First-principles data

## bare Ru(0001), reaction HfCl4 → HfCl3* + Cl* at a full inhibitor layer of butanal (bound by butanal → C4H7O* + ½ H2; 3.8 per nm²), less one molecule per cell,, 1.57 nm² cell
rev-vdW-DF2//r2SCAN+rVV10 results
remark: not checked against measurements; the inhibitors move aside, over an unknown barrier
reaction energy (from the separated reactants to the adsorbed products): -2.36 eV

## the gas-phase protolysis ScCp3 + HI → ScCp2I + CpH
transition-state theory with Eckart tunneling on PW6B95-D3(BJ)//ωB97X-D3(BJ) results
remark: the same calculation in ωB97M-V missed its lab check on rates
log10 of the rate constant in cm³ molecule⁻¹ s⁻¹ (100 °C, high-pressure limit): -14.6
log10 of the rate constant in cm³ molecule⁻¹ s⁻¹ (200 °C, high-pressure limit): -14.4
log10 of the rate constant in cm³ molecule⁻¹ s⁻¹ (300 °C, high-pressure limit): -14.1
log10 of the rate constant in cm³ molecule⁻¹ s⁻¹ (400 °C, high-pressure limit): -14.0

## polar orthorhombic ZrO₂ (space group 29) with cation-site Zn at 9.38% and compensating O vacancies on 4.69% of the O sublattice, stress-free, Zr₂₉Zn₃O₆₁ SQS supercell, one configuration
GGA-PBEsol results
mean static permittivity (at fixed strain): 25.8
static permittivity along the long axis a (at fixed strain): 23.0
static permittivity along b (at fixed strain): 26.4
static permittivity along the polar axis c (at fixed strain): 27.9

## splitting of a free MoOFCl molecule into neutral MoOF and Cl fragments
ωB97M-V//ωB97X-D3(BJ) results
remark: not checked against measurements
bond dissociation energy at 0 K: 4.37 eV

## sphalerite-type AlN with Ca and Si occupying 8.33% and 8.33% of the cation sublattice, respectively, stress-free, Al₄₀Ca₄Si₄N₄₈ SQS supercell, one configuration
r2SCAN+rVV10 results
effective coordination number of Al: 3.9
mean bond length of Al: 1.895 Å
effective coordination number of Si: 3.9
mean bond length of Si: 1.780 Å
effective coordination number of Ca: 4.0
mean bond length of Ca: 2.220 Å

## gaseous CHFI2⁻, doublet, anion of: fluorodiiodomethane
ωB97X-D3(BJ) results
Hirshfeld charge on the C atom: -0.09 e
Hirshfeld charge on the H atom: 0.03 e
Hirshfeld charge on the F atom: -0.12 e
least positive Hirshfeld charge on one I atom: -0.64 e
most positive Hirshfeld charge on one I atom: -0.18 e
Hirshfeld spin population on the C atom: 0.49

## ScNiC2 (P4/nmm), r2SCAN structure
HSE results
mean Fermi velocity: 5.41 ×10⁵ m/s

## otherwise H-covered Si(111), band of the bend of SiH bonded to three Si (2 modes per cell) at the reacting site after the step GeH4(g) → GeH3* + H* (at two neighbouring top atoms (bare Si and bare Si)), 1.2 nm² cell
r2SCAN+rVV10 results
remark: the product may have lower forms
harmonic wavenumber (intensity-weighted mean): 629 cm-1
harmonic wavenumber with D in place of H: 469 cm-1

## gas-phase dissociative ionization e⁻ + GaMe(OAc) → GaMe + OAc⁺ (rearranged) + 2 e⁻
PBE0-D3(BJ)//ωB97X-D3(BJ) results
remark: not checked against measurements
thermochemical threshold energy at 0 K: 10.88 eV

## clean Cu(100), ordered monolayer of the phosphonic acid C12H11O3P (R-PO(OH)2 → RPO3H* + ½ H2, R = biphenyl-4-yl), 5.26 molecules/nm², 2 per cell
r2SCAN+rVV10 on rev-vdW-DF2 geometries results
remark: this kind of calculation missed its lab check; such changes were mostly too negative; a proton has passed between the heads, so the equation gives their average form
change in work function on coating: -1.69 eV

## zinc-blende SiGe (F-43m), complex formed by a silicon vacancy and interstitial hydrogen, an ordered alloy, charge -1, spin 1, about C3v symmetry, nucleus: Ge with 4 Si at 2.40 Å, 4.06 Å from the atom with the most spin, mean of 3 alike
r2SCAN on HSE06 geometries results
net spin on the atom (in its Voronoi cell): 0.025 electrons

## adsorbed CO₂ on β-phase Mo₂N(001) with a mixed Mo–N termination
detailed balance with unit sticking on rev-vdW-DF2 results
remark: this method missed its lab check on binding energies
log10 of the desorption rate constant in s⁻¹ (200 °C): -3.7
log10 of the desorption rate constant in s⁻¹ (300 °C): -0.2
log10 of the desorption rate constant in s⁻¹ (400 °C): 2.3